Calculations on V11Co (space group Immm, no. 71) with DFT-r2SCAN yield a longest V bond length in the first coordination shell of 2.598 angstrom.
With DFT-HSE06, we obtain for Ba2VO3H (space group Immm, no. 71) (at 6 GPa) a longest V bond length in the first coordination shell of 1.978 angstrom and a dilatation ΔV/V of -5.208 %.
With r2SCAN+D3(BJ), we obtain for PtV2S6 (space group C2/m, no. 12) (-2% uniaxial strain along [010]) a longest V bond length in the first coordination shell of 2.483 angstrom and an average transverse strain of 0.373 %.
With DFT-r2SCAN, we obtain for V11Mo (space group Immm, no. 71) a longest V bond length in the first coordination shell of 3.046 angstrom.
With DFT-r2SCAN, we obtain for B19 VPt (space group Pmma) a longest V bond length in the first coordination shell of 2.783 angstrom.
With DFT-r2SCAN, we obtain for alpha-TeVO4 (+1% biaxial strain in the (100) plane) a longest V bond length in the first coordination shell of 2.090 angstrom and a strain perpendicular to the (100) plane of -0.722 %.
With r2SCAN+D3(BJ), we obtain for beta-V2O5 (space group P2_1/m, no. 11) (+1% biaxial strain in the (001) plane) a longest V bond length in the first coordination shell of 1.874 angstrom and a strain perpendicular to the (001) plane of -1.126 %.
Calculations on Sr3V2O8 (space group C2) (-1.6% biaxial strain in the (001) plane) with DFT-PBEsol yield a longest V bond length in the first coordination shell of 1.711 angstrom and a strain perpendicular to the (001) plane of 1.080 %.
With DFT-r2SCAN, we obtain for oxyvanite (V3O5) (at 7.5 GPa) a longest V bond length in the first coordination shell of 2.126 angstrom and a dilatation ΔV/V of -3.129 %.
Calculations on CaVCrB6 (space group Imm2) (-0.8% biaxial strain in the (001) plane) with DFT-r2SCAN yield a longest V bond length in the first coordination shell of 2.213 angstrom and a strain perpendicular to the (001) plane of 0.429 %.
Calculations on TaNb2VN4 (space group Pmm2, no. 25) (+3% biaxial strain in the (001) plane) with DFT-r2SCAN yield a longest V bond length in the first coordination shell of 2.209 angstrom and a strain perpendicular to the (001) plane of -1.508 %.
With DFT-r2SCAN, we obtain for Ti3VB4 (space group Cm, no. 8) (-0.75% uniaxial strain along [100]) a longest V bond length in the first coordination shell of 2.514 angstrom and an average transverse strain of 0.142 %.